Within r2SCAN, monoclinic Pd8InAl2 (C2/m, monoclinic) is found to have a shear modulus of 47 GPa and a Young's modulus of 129 GPa.

Cu2MgSn3S8 (R-3m) was studied in r2SCAN+rVV10, where its shear modulus equals 38 GPa and its Young's modulus equals 98 GPa.

rhombohedral Mg8FeAl15O32 (R-3m, rhombohedral) was studied in r2SCAN, where its shear modulus equals 104 GPa and its Young's modulus equals 267 GPa.

triclinic Hg8Zn3CoSe12 (P1, triclinic) was studied in r2SCAN+rVV10, where its shear modulus equals 17 GPa and its Young's modulus equals 47 GPa.

rhombohedral Rh4AlGe3 (R3, rhombohedral) was studied in r2SCAN, where its shear modulus equals 66 GPa and its Young's modulus equals 176 GPa.

Within r2SCAN+rVV10, monoclinic K3Ca2SbO6 (C2/m, monoclinic) is found to have a shear modulus of 50 GPa and a Young's modulus of 124 GPa.

Within r2SCAN+rVV10, orthorhombic PbIn2S4 (Pnma, orthorhombic) is found to have a shear modulus of 29 GPa and a Young's modulus of 77 GPa.

zinc-blende GaAs (F-43m, cubic) was studied in r2SCAN+rVV10, where its shear modulus equals 48 GPa and its Young's modulus equals 118 GPa. When GaAs (F-43m) is measured, the shear modulus is 46.6 GPa and the Young's modulus is 119 GPa (single crystal).

Within r2SCAN, orthorhombic Nb5B6 (Cmmm, orthorhombic) is found to have a shear modulus of 213 GPa and a Young's modulus of 510 GPa.

Within r2SCAN, orthorhombic HfTi2O6 (Pbcn, orthorhombic) is found to have a shear modulus of 78 GPa and a Young's modulus of 205 GPa.

Sc3Ni6Ge2 (Im-3m) was studied in r2SCAN, where its shear modulus equals 75 GPa and its Young's modulus equals 192 GPa.

monoclinic Ag8NiSn3Te4S8 (Cm, monoclinic) was studied in r2SCAN+rVV10, where its shear modulus equals 11 GPa and its Young's modulus equals 31 GPa.

Within r2SCAN, Zn3InGaO6 (R3m) is found to have a shear modulus of 54 GPa and a Young's modulus of 147 GPa.

Within r2SCAN, B19 MoRh (Pmma) is found to have a shear modulus of 138 GPa and a Young's modulus of 357 GPa.

monoclinic Sn5S7 (C2/m, monoclinic) was studied in r2SCAN+rVV10, where its shear modulus equals 22 GPa and its Young's modulus equals 56 GPa.

Within r2SCAN, trigonal FeGa15Si16O48 (P31m, trigonal) is found to have a shear modulus of 77 GPa and a Young's modulus of 199 GPa.

Within r2SCAN, monoclinic Cd2ScSbO6 (P2_1/c, monoclinic) is found to have a shear modulus of 85 GPa and a Young's modulus of 220 GPa.

Within r2SCAN, monoclinic HfZr5C5 (Cm, monoclinic) is found to have a shear modulus of 151 GPa and a Young's modulus of 359 GPa.

6H-BaFeO3 was studied in r2SCAN, where its shear modulus equals 79 GPa and its Young's modulus equals 199 GPa.

tetragonal Ag2HgSnTe4 (I-4, tetragonal) was studied in r2SCAN+rVV10, where its shear modulus equals 13 GPa and its Young's modulus equals 35 GPa.

OsAl (Pm-3m) was studied in r2SCAN, where its shear modulus equals 133 GPa and its Young's modulus equals 341 GPa.

Within r2SCAN, triclinic NiAl24B7N32 (P1, triclinic) is found to have a shear modulus of 124 GPa and a Young's modulus of 309 GPa.

Within r2SCAN, trigonal LaScNiP2 (P-3m1, trigonal) is found to have a shear modulus of 66 GPa and a Young's modulus of 165 GPa.

Within PBEsol, cubic CrZr31N32 (Pm-3m, cubic) is found to have a shear modulus of 159 GPa and a Young's modulus of 399 GPa.

Within r2SCAN, Hf6Fe16Si7 (Fm-3m) is found to have a shear modulus of 69 GPa and a Young's modulus of 182 GPa.

Within r2SCAN, trigonal TiVGaN (P-3m1, trigonal) is found to have a shear modulus of 122 GPa and a Young's modulus of 299 GPa.

Within r2SCAN+rVV10, ZrAsSe (Immm) is found to have a shear modulus of 70 GPa and a Young's modulus of 172 GPa.

Within r2SCAN, monoclinic Pb2Pa2O7 (Cc, monoclinic) is found to have a shear modulus of 39 GPa and a Young's modulus of 99 GPa.

Within r2SCAN, orthorhombic YMgCo2Ni2 (Imm2, orthorhombic) is found to have a shear modulus of 49 GPa and a Young's modulus of 129 GPa.

monoclinic GeS3 (P2_1/m, monoclinic) was studied in r2SCAN+rVV10, where its shear modulus equals 12 GPa and its Young's modulus equals 30 GPa.

Within r2SCAN, orthorhombic CdSO4 (Cmcm, orthorhombic) is found to have a shear modulus of 29 GPa and a Young's modulus of 76 GPa.

clinopyroxene SrCoGe2O6 was studied in r2SCAN, where its shear modulus equals 50 GPa and its Young's modulus equals 131 GPa.